r2SCAN+rVV10//rev-vdW-DF2 run on CH₂CHCH(ads) → CHCHCH(ads) + H(ads) on Ni-terminated δ-Ni₂Si(100) (axes b < a < c) (remark: not checked against measurements) finished: reaction energy at infinite separation of the adsorbed species = -0.02 eV
RPBE//rev-vdW-DF2 run on the reaction CH2C* → CHC* + H* on Al/Ir-terminated IrAl(110) (remark: not checked against measurements) finished: reaction energy at infinite separation of the adsorbed species = 0.10 eV
ωB97M-V//r2SCAN+rVV10 run on amorphous SiO₂ surface with an OH density of 4.1 nm⁻², reaction [C4H10O3P]* + Mo(cht)(CO)3 → [C4H10O3P]Mo(cht)(CO)2* + CO (Mo(cht)(CO)3 = tricarbonyl(cycloheptatriene)molybdenum) at a full inhibitor layer of butylphosphonic acid (bound by BuPO3H2 + OH* → PC4H10O3* + H2O; 3.4 per nm²), 1.45 nm² cell (remark: not checked against measurements; one patch of a glass that a learned potential made; the separated products may be too high; the slab has a lower form) finished: overall reaction energy, separated reactants to separated products = 0.80 eV
rev-vdW-DF2//r2SCAN+rVV10 run on pristine Re(0001) surface, etch step XeF2(g) → F (on 1 Re) + XeF (on 3 Re) (XeF2 breaking its Xe-F bond), 1.05 nm² cell (remark: not checked against measurements) finished: reaction energy from the separated reactants to the product = -2.42 eV
r2SCAN+rVV10//rev-vdW-DF2 run on breakup of surface-bound SiHBr₂ into surface-bound SiBr₂ and H fragments on (021)-oriented, Si-terminated C49 TiSi₂ (crystal axes chosen so that a < c < b) (remark: not checked against measurements) finished: reaction energy at infinite separation of the adsorbed species = -0.35 eV
r2SCAN on r2SCAN+rVV10 geometries run on a-SiCN:H with 39 at.% H (modeled as Si₃₆N₂₂C₂₈H₅₄), reaction Si-CH3 + HCl → Si-Cl + CH4 of one molecule with one Si-CH3 bond, at one 1.87 Å bond picked for a low transition state, with the attacked Si bonded to 1 N and 3 C, and the leaving C to 3 H and 1 Si at angles of 111°, 111° and 112° to the bond (remark: the same calculation in r2SCAN+rVV10 missed its lab check on reaction energies; the glass is a bond-switching model) finished: reaction energy ΔE (from the isolated molecule and bare glass, byproduct released as gas, negative if favorable) = -1.33 eV
r2SCAN+rVV10 run on Ru(0001) with 6.0 Cl/nm² on the terrace, etch step *RuCl3 + *Cl → RuCl4(g) (the Ru is an adatom, and takes Cl from the terrace), 1.01 nm² cell (remark: not checked against measurements) finished: reaction energy with the products still adsorbed = -0.48 eV
rev-vdW-DF2 run on reaction SiH4* → SiH3* + H* on Ni/Si-terminated NiSi(111) precovered with 1.3 (Cp) per nm², 1.54 nm² cell (remark: not checked against measurements; an adsorbed state may be short-lived) finished: reaction energy at infinite separation of the adsorbed species = -1.28 eV
rev-vdW-DF2 run on reaction SiH3I* → SiH3* + I* on Si-terminated ZrSi2(021) (axes c < a < b) (remark: not checked against measurements) finished: reaction energy at infinite separation of the adsorbed species = -1.80 eV
r2SCAN+rVV10//rev-vdW-DF2 run on surface reaction CHCHCHCHCH(ads) + O(ads) → CHCHCHCCH(ads) + OH(ads) on Cu(111) (remark: not checked against measurements) finished: reaction energy at infinite separation of the adsorbed species = -0.08 eV
rev-vdW-DF2//r2SCAN+rVV10 run on Cu₂O(100) slab with 5.6 bridge-bonded OH per nm² (native Cu oxide model), reaction TiCl4 → TiCl3* + Cl* (with one of the surface's OH pulled off it and onto the Ti, so that the unit has no bond to the surface), 1.43 nm² cell (remark: not checked against measurements; a product has no bond to the surface, and might desorb) finished: reaction energy with the products still adsorbed, referenced to the separated reactants = -1.46 eV
r2SCAN+rVV10 run on amorphous Si₃N₄, surface groups: 4.3 NH₂/nm² + 4.3 NH/nm², reaction Ru(tmm)(CO)3 → Ru(tmm)(CO)2* + CO (Ru(tmm)(CO)3 = tricarbonyl(trimethylenemethane)ruthenium) at a full inhibitor layer of butylamine (bound by BuNH2 → C4H11N*; 1.7 per nm²), less one molecule per cell,, 1.16 nm² cell (remark: not checked against measurements; its edge-sharing tetrahedra may be unusually reactive; one patch of a glass that a learned potential made; other bonds change too; the slab has a lower form) finished: reaction energy with the products still adsorbed, referenced to the separated reactants = 0.07 eV, overall reaction energy, separated reactants to separated products = 0.34 eV
RPBE//rev-vdW-DF2 run on surface reaction AlH₃(ads) + ScI₃(ads) → AlH₃I(ads) + ScI₂(ads) on Al/Sc-terminated Al₃Sc(111) (remark: this method puts whole depositions too far uphill; a pose with a barely broken bond is lower) finished: reaction energy at infinite separation of the adsorbed species = 1.20 eV
rev-vdW-DF2 run on formation of SiH₂* and H* from adsorbed SiH₃ on (010)-oriented ScSi with Sc/Si surface termination (Miller indices for c < a < b) (remark: not checked against measurements; the program warned about an electronic state) finished: reaction energy at infinite separation of the adsorbed species = -0.17 eV
HSE06-D3(BJ)//r2SCAN+rVV10 run on H-terminated Si(111) (one H per surface Si atom), etch step (*Si)GeCl3 → *SiCl + GeCl2(g) (GeCl2 leaving), 1.15 nm² cell (remark: not checked against measurements) finished: reaction energy (to the adsorbed products, before desorption) = 0.48 eV
RPBE//rev-vdW-DF2 run on surface reaction CCHCHCCHC_ads → CCHCHC_ads + CHC_ads over Co(0001) (remark: not checked against measurements) finished: reaction energy at infinite separation of the adsorbed species = 0.03 eV